DFT results

Crystal & Case & Functional & Mixing enthalpy ΔH$_{mix}$ with respect to VSnS$_{4}$ and TaSnS$_{4}$ in the same 2D structure [meV per atom] \\
\hline
TaVSn$_{2}$S$_{8}$ & freestanding sheet & MACE-MPA-0 (machine-learned potential) & -11.96 \\